First-principles data

formula & space group & system & method & remark & result \\
\hline
InB2AlN4 & P3m1 & - & PET-OMAD-S (machine-learned potential) & - & mean atomic volume 9.2 Å^3/atom \\
NbMoS4 & P-6m2 & -0.5% uniaxial strain along [11-20] & PBE+D3(BJ) & - & electronic density of states near the Fermi level (within about 0.2 eV) 0.426 states/eV per atom; strain energy per atom 0.322 meV per atom; uniaxial stress σ (positive in tension) -0.949 GPa \\
Ti2CN & Cm & - & DFT-r2SCAN & - & mean atomic volume 9.8 Å^3/atom \\
GaBi & P63/mmc & - & DFT-r2SCAN & doubtful: it includes the strain energy of another functional's geometry & ΔE relative to the CsCl-type structure -68.70 meV per atom \\